DFT results

We ran ωB97X-D3(BJ) on gaseous Si(SiMe3)F3⁺ (doublet, cation of: trifluoro(trimethylsilyl)silane) and found that its Si-Si internuclear distance is 2.607 Å, its silicon–fluorine distance (centre to ligand) is 1.558 Å, its F-Si-F angle (at the central atom) is 114 degrees and its F-Si-Si angle (at the central atom) is 105 degrees.